Computed values

Calculations on an O atom (bonded to 3 Ga and 1 Zn; to 2 Ga and 1 Zn without the defect; 2.85 Å from the defect) at an O vacancy (charge 0; the missing O was bonded to 2 Ga and 1 Zn; nearest metals Ga at 1.5 Å, Ga at 1.6 Å, Zn at 2.3 Å, Zn at 3.3 Å and Ga at 3.6 Å) in a-GaZnO (Ga:Zn = 1:1) with r2SCAN (remark: such values missed their lab check; a learned potential made the glass) yield a C_Q (e²qQ/h) of ¹⁷O of -3.59 MHz and an electric-field-gradient (EFG) asymmetry η of 0.67. Calculations on Si3H8(ads) → SiH3SiH2SiH2(ads) + H(ads) on TaSi2(10-12) (Si termination, Si precoverage 11.8 nm⁻²) (1.53 nm² cell) with r2SCAN+rVV10//rev-vdW-DF2 (remark: not checked against measurements) yield a ΔEr (each adsorbed species calculated separately) of -1.44 eV. Calculations on an F atom (bonded to C, and to Si of the surface) of intact adsorbed CHF3 on bare β-Si3N4(0001) (coverage 0.67 per nm²) with HSE06 ΔSCF on r2SCAN+rVV10 geometries (remark: not checked against measurements; the surface is metastable, as it has a lower form; at best metastable, as a reacted form is lower; less sure, as electrons probably drifted into a level that the hole pulls down) yield a F 1s XPS chemical shift referenced to the F atom bonded to C in the free CHF3 molecule of -0.62 eV. Calculations on a single Si adatom on 1L-MoTe2 with transition-state theory on PBEsol with r2SCAN+rVV10's prefactor (remark: the same calculation in r2SCAN+rVV10 missed its lab check on barriers; assumes that the spin changes freely along the path; functionals disagree on its spin) yield a Γ_hop per path in the easiest direction at 25 °C of 9.3e+09 s⁻¹ and a Γ_hop per path in the easiest direction at 100 °C of 2.2e+10 s⁻¹. Calculations on the aqueous cleavage of the Ge-Ge bond of GeH2(GeH3)-GeH3 (a cluster model of germanium) by HF2⁻ (4 further explicit waters, etchant at 1 mol/L, direct path with no adduct) with PBE0-D3(BJ)/SMD//B3LYP-D4 (remark: this method missed its lab check) yield a Gibbs energy change ΔG for forming the prereaction complex from the separated reactants at 25 °C of 24.2 kJ mol⁻¹ and a relative Gibbs energy ΔG of the intermediate (bond cleaved, incoming group bound to the central atom, 25 °C, separated reactants as zero) of 141.7 kJ mol⁻¹. Calculations on the aqueous equilibrium [Hg(SO4)(H2O)5] + SO4²⁻ ⇌ [Hg(SO4)2(H2O)4]²⁻ + H2O (ligand, in any protonation state: sulfate) with r2SCAN-D4/SMD//B3LYP-D4 with 12 explicit outer waters (remark: the same calculation in ωB97M-V/SMD missed its lab check; the method's mean absolute error on like measurements is 2.9 log units) yield a log K for binding at 25 °C of -0.3. Calculations on Pt_Ga in gallium monoarsenide (GaAs) (charge 0, spin 3/2, about Td symmetry, nucleus: As with 4 Ga at 2.45 to 2.46 Å, 10.12 Å from the atom with the most spin, mean of 12 alike) with r2SCAN on HSE06 geometries (remark: the ground state is unsure; the isotropic part lacks core polarization; in a test radical the isotropic part was over 25% off the all-electron value) yield a ⁷⁵As isotropic hyperfine coupling constant a_iso of 4.81 MHz and a ⁷⁵As anisotropic HFCC (A∥ − A_iso)/2 of 0.82 MHz. Calculations on gaseous GeHMe (name: hydrido(methyl)germanium) with binary-encounter-Bethe (BEB) theory on G0W0 levels//ωB97X-D3(BJ) (remark: not checked against measurements) yield a total ionisation cross section σ_ion for 10 eV electrons of 0.302 Å², a total ionisation cross section σ_ion for 12 eV electrons of 0.953 Å², a total ionisation cross section σ_ion for 15 eV electrons of 2.06 Å², a total ionisation cross section σ_ion for 20 eV electrons of 4.03 Å², a total ionisation cross section σ_ion for 30 eV electrons of 6.43 Å² and a total ionisation cross section σ_ion for 50 eV electrons of 7.86 Å². With r2SCAN ΔSCF, we obtain for B_C–Sc_Si in 4H-carborundum (space group P63mc) (4H polytype, charge 0, on the C site with 4 Si at 1.88 to 1.90 Å and the Si site with 4 C at 1.88 to 1.89 Å, atom: B with 3 Si at 1.91 to 1.96 Å and 1 Sc at 2.22 Å, part of the defect) (remark: such values missed their lab check, which had only other elements; less sure, as charge may have moved towards the hole) a B 1s binding energy minus that of boron substituting for silicon in charge state -1 of -1.44 eV and a final-state screening term in ΔEB(B 1s) relative to B_Si(q = -1) of -0.93 eV. With r2SCAN, we obtain for titanium disilicide (TiSi2) (space group Fddd) (C54 structure, axes b < a < c, in hydrostatic tension) (remark: not checked against measurements; in r2SCAN an instability sets in before the peak) an ideal strength normalized by the triaxial modulus 3B of 0.048. With rev-vdW-DF2 on r2SCAN+rVV10 geometries, we obtain for the reaction Si-O + HBr → Si-Br + H-O of one molecule with one Si-O bond in normal-density amorphous SiO2 generated by bond switching (at one 1.61 Å bond picked as typical, with the attacked Si bonded to 4 O, and the leaving O to 2 Si at an angle of 146° to the bond) (remark: the same calculation in r2SCAN+rVV10 missed its lab check on reaction energies; the glass is a bond-switching model; the attacked bond doesn't fully break) an E(product) − E(empty glass) − E(free molecule) of 1.49 eV. Calculations on the aqueous cleavage of the Si-O bond of Si(CH3)(OH)2-OSi(OH)3 (a cluster model of a low-k organosilicate) by OH⁻ with N(CH3)4⁺ (3 further explicit waters, etchant at 1 mol/L, its parts already together, associative path) with LC-ωPBE-D3(BJ)/SMD//B3LYP-D4 (remark: this method missed its lab check) yield a Gibbs energy of activation at 25 °C taken as the largest increase from the reactants or any preceding minimum of 71.2 kJ mol⁻¹ and a log10(k_Eyring/s⁻¹) per bond at 25 °C with 1 mol/L pre-associated etchant of 0.3. Calculations on an O atom (bonded to 2 In and 1 Zn; 3.29 Å from the defect) at an O vacancy (charge 0; the missing O was bonded to 1 In and 2 Ga; nearest metals Ga at 1.6 Å, In at 1.9 Å, Ga at 2.4 Å, Zn at 2.8 Å and In at 3.6 Å) in amorphous In-Ga-Zn oxide (In:Ga:Zn = 1:2:1) with HSE06 on r2SCAN geometries (remark: such values missed their lab check; a learned potential made the glass) yield a C_Q (e²qQ/h) of ¹⁷O of 5.62 MHz. With RPBE//rev-vdW-DF2, we obtain for the decomposition of *IrH(PF3)4 to *IrH(PF3)3 and *PF3 on NH-modified Ir(111) (NH coverage 5.6 nm⁻²) (1.61 nm² cell) (remark: the layer has a lower arrangement that the search missed; the barrier may be too high, as the path starts above the reactants' lowest state; the layer rearranges into a higher form than its reference, and a lower one may exist; the search may have missed a lower arrangement of the layer; a lower path, on which other bonds change too, may exist; only an estimate, as no saddle converged) an energy of the activated complex relative to the reactant in the gas phase of 2.29 eV. Calculations on a Zn atom (bonded to 4 O; 3.59 Å from the defect) at interstitial H (charge -1; as H on metal; nearest metals Zn at 1.6 Å, Zn at 1.7 Å, In at 2.9 Å, In at 3.3 Å and Zn at 3.6 Å) in a-InZnO (In:Zn = 2:1) with r2SCAN (remark: such values missed their lab check; a learned potential made the glass; usually not the lowest form at this charge; includes a lasting rearrangement of the glass) yield an electric quadrupole interaction constant C_Q(⁶⁷Zn) of 21.5 MHz and an electric-field-gradient (EFG) asymmetry η of 0.68. Calculations on the gas-phase oxygen transfer Pt(CH3)2(CO)2 + N2O → PtO(CH3)2(CO)2 + N2 with transition-state theory with Eckart tunneling on r2SCAN-D4//ωB97X-D3(BJ) (remark: the same calculation in ωB97M-V missed its lab check on rates; a far lower saddle may exist) yield a decadic logarithm of the reaction rate constant in cm³ per molecule per second at 100 °C in the high-pressure limit of -43.6, a decadic logarithm of the reaction rate constant in cm³ per molecule per second at 200 °C in the high-pressure limit of -37.0, a decadic logarithm of the reaction rate constant in cm³ per molecule per second at 300 °C in the high-pressure limit of -32.8 and a decadic logarithm of the reaction rate constant in cm³ per molecule per second at 400 °C in the high-pressure limit of -29.7. With harmonic transition-state theory on r2SCAN+rVV10//rev-vdW-DF2, we obtain for Al(CH3)2Cl* decomposition to Al(CH3)2* + Cl* over Al/Ni-terminated NiAl(110) with 22.4 atoms/nm² of predeposited nickel (0.94 nm² cell) (remark: the same calculation in rev-vdW-DF2 missed its lab check on clean surfaces' barriers; the surface itself rearranges; may include the slab's own magnetism; the layer rearranges into a higher form than its reference, and a lower one may exist) a log₁₀ of the surface reaction probability per collision from the gas phase at 300 °C of 0.0. With transition-state theory on rev-vdW-DF2//r2SCAN+rVV10, we obtain for the reaction BCl* → B* + Cl* (decomposition of an adsorbed fragment; the group's Cl moves to a surface Ge atom that is bonded to its site) bridging neighbouring atoms of two dimers in one row (Ge and Ge) on otherwise clean Ge(001)-(2×1) surface (2.56 nm² cell) (remark: r2SCAN+rVV10 missed its lab check on barriers; the reference surface relaxed to a lower form; the surface rearranged as it relaxed) a log10(k/s⁻¹) at 300 °C of 0.4, a log10(k/s⁻¹) at 400 °C of 2.2 and a log10(k/s⁻¹) at 500 °C of 3.6. With HSE06, we obtain for trivalent Si center back-bonded to two Si atoms and one O atom near the Si(001)/HfO2 interface (0.4 Å into the Si from interface 1, the upper (001) face of Si against HfO2, total charge 0, reaction: Si-H + H′2 → Si-H′ + HH′) (remark: one path at one site in one model; this method missed its lab check) an E(initial) w.r.t. isolated passivated site (q = 0) + gas-phase H2 of 0.27 eV and an energy of the transition state with respect to a lone neutral passivated site and a free H2 molecule of 2.33 eV. Calculations on an ordered monolayer of the sulfonic acid C10H5F17O3S (R-SO3H → RSO3* + H*, R = 1H,1H,2H,2H-perfluorodecyl, H* on a surface anion) on clean rutile SnO2 (110) surface (2.33 molecules per nm², 1 per cell) with rev-vdW-DF2 (remark: this kind of calculation missed its lab check; sensitive to the slab's thickness) yield a coating thickness t (highest atom of the surface before coating to highest atom of the monolayer, H ignored) of 10.0 angstrom. With BEEF-vdW on rescaled rev-vdW-DF2 geometries, we obtain for one H atom filling a monovacancy 3.0 Å beneath the Ru(10-10) surface (H sits at the side of the vacancy, whose formation is included) (remark: the same calculation in rev-vdW-DF2 missed its lab check on pure metals) a H-for-Ru substitution energy vs. ½ H2(g) and bulk Ru of 2.60 eV and an energy of segregation from the corresponding site 4.6 Å deep to this site (negative if favorable) of -0.03 eV. With r2SCAN+rVV10, we obtain for a single cobalt adatom on Al(111) whose surface layer is a quarter Ge (remark: the adatom is metastable, as it's lower once it enters or rearranges the surface; functionals disagree on its spin; the added element's arrangement is assumed) a ΔEex (exchange with a surface atom) of -2.152 eV. Calculations on C_Al in corundum (aluminium oxide) (net spin 1 μB at charge 0 and 0 μB at charge -1) with DD-r2SCAN (remark: it has rearranged away from the named sites; such values missed their lab check) yield an E_rel (q = 0, from the q = -1 geometry) of 2.96 eV, a Huang–Rhys factor in charge state 0, starting from the geometry of charge state -1 of 51, an energy of the effective phonon mode at charge 0, 1D configuration coordinate for the 0/-1 transition of 54 meV, an E_rel (q = -1, from the q = 0 geometry) of 2.81 eV, a Huang–Rhys factor in charge state -1, starting from the geometry of charge state 0 of 38 and an energy of the effective phonon mode at charge -1, 1D configuration coordinate for the 0/-1 transition of 71 meV. With HISS, we obtain for an N dangling bond (backed by three Ga) with added H near the interface of HfO2 on GaN(0001) (1.3 Å into the GaN from interface 2, the N face, (000-1), of GaN against HfO2) (remark: one site in one model; a lower structure may be missing; not checked against measurements) a reaction energy ΔE of passivation by atom exchange with H2 molecules, for a Fermi level in the middle of the GaN band gap (ΔE < 0 if exothermic) of -2.36 eV. With HSE06-D3(BJ)//r2SCAN+rVV10, we obtain for a neutral Ga atom on Si's site in Si(110) with hydrogen termination (1.25 nm² cell) (remark: its electronic state is in doubt; its k-points omit Γ, so the gap may be too wide) a calculated gap of the thin slab with its surface states (with Ga in the third atomic layer) of 0.12 eV, a highest occupied level of the slab (with Ga in the third atomic layer, relative to vacuum) of -5.29 eV, a lowest unoccupied level of the slab (with Ga in the third atomic layer, relative to vacuum) of -5.17 eV, a calculated gap of the thin slab with its surface states (with Ga in the fourth atomic layer) of 0.12 eV, a highest occupied level of the slab (with Ga in the fourth atomic layer, relative to vacuum) of -5.20 eV and a lowest unoccupied level of the slab (with Ga in the fourth atomic layer, relative to vacuum) of -5.08 eV. With HSE06 on r2SCAN geometries, we obtain for Si3Ge (P-4m2) with Se on 2.08% of the Si sites (7.5×10²⁰ cm⁻³) (ordered alloy, periodic array of neutral dopants, site beside 2 Si and 2 Ge, at the undoped r2SCAN lattice, site symmetry mm2, no spin-orbit coupling) (remark: not checked against measurements; another form is close in energy, and other methods may prefer it; a negative gap means that bands overlap; its carriers are neither clearly free nor bound) a calculated doped-supercell band gap (filled to empty bands, sampled k-points) of -0.244 eV. Calculations on interstitial H (charge 0; as H on metal; nearest metals Zn at 1.7 Å, Zn at 1.8 Å, Zn at 2.5 Å, Zn at 3.1 Å and In at 3.3 Å) in a-InZnO (In:Zn = 1:2) with HSE06 (remark: not checked against measurements; a learned potential made the glass; the structure isn't a minimum in HSE06) yield an energy relative to the mean of the two neighbouring charge states, positive if this form is never stable, counting only the hydride at -1 of 2.58 eV. Calculations on Ta_Al in aluminium arsenide (AlAs) (charge +2, no free-carrier scattering) with HSE06 (partly with r2SCAN force constants) + T-matrix and Boltzmann transport (remark: the same calculation in r2SCAN missed its lab check on dopants that give free carriers; the defect's scattering is probably a little low; from a small supercell, whose images affect the defect strongly) yield a critical defect concentration for a 10% drop in κL at room temperature of 1.4e+18 per cm³ and a critical defect concentration for a 50% drop in κL at room temperature of 2.1e+19 per cm³. With r2SCAN with HSE06 band edges, we obtain for a Br atom occupying an As lattice site in luzonite Ga₃AlAs₄ (space group P4̄3m) (chemically ordered alloy, elemental reservoirs (Δμi = 0 for all species)) (remark: not checked against measurements) an energy of defect formation with the Fermi level at the gap centre of 1.31 eV and a stable charge state q at midgap EF of 2 e. With harmonic transition-state theory on optB88-vdW//rev-vdW-DF2, we obtain for the reaction tmm* → CH2C(CH)CH2* + H* on Al-terminated Ni2Al3(10-11) (tmm: trimethylenemethane) (remark: the same calculation in rev-vdW-DF2 missed its lab check on barriers) a log10 kf(200 °C) in s⁻¹ of -5.9, a log10 kf(300 °C) in s⁻¹ of -2.6, a log10 kf(400 °C) in s⁻¹ of -0.2 and a log10 of the site-normalized backward rate constant in s⁻¹ at unit coverages, 300 °C of -1.4. With DD-PBE0 on HSE06 geometries, we obtain for F_O–V_O in zircon-type ZrSiO4 (charge 0, spin 1/2, about Cs symmetry, nucleus: Si with 2 O at 1.68 Å, with the most spin) (remark: this charge is never the stable one) a site spin magnetisation (Voronoi-cell integration) of 0.350 electrons. With RPBE//rev-vdW-DF2, we obtain for the reaction H2* → 2 H* on Si-terminated PtSi(011) (axes b < a < c) precovered with 15.8 Si per nm² (1.58 nm² cell) (remark: the surface itself rearranges; the layer rearranges into a lower form than its reference; an adsorbed state may be short-lived; the search may have missed a lower arrangement of the layer) an activation energy of the reverse reaction from the separately adsorbed products of 1.74 eV.